At the rev-vdW-DF2 level, the band of the Si-O stretch of O bonded to Hf and Si (mixed with the Hf-O stretch of O bonded to Hf and Si; one mode per cell) at the reacting site before the step O-HfCl3* + N2H4 → O-HfCl2(NHNH2)* + HCl (earlier: HfCl4 binds at O-H and loses Cl as HCl) on SiO2(101) (α-cristobalite, 4.9 single silanols/nm²) (A_cell = 1.6 nm²) (remark: such values missed their lab check in r2SCAN+rVV10) shows a harm. freq. of 998 cm⁻¹.
According to rev-vdW-DF2, the band of the C-C stretch of CH bonded to two C and Ru (the higher in wavenumber of 2 such; 2 modes per cell) at the reacting site after the step Si-H* + RuCp2 → Si-Ru(C5H5)* + CpH on H-terminated Si(100)-(2×1) (one H per dimer atom) (A_cell = 1.2 nm²) (remark: the product may have lower forms) has an intensity-weighted average harmonic wavenumber of 1337 cm⁻¹.